First-principles data

[r2SCAN meta-GGA] SmThB4C4 (P4/m): formation energy = -0.5 eV/atom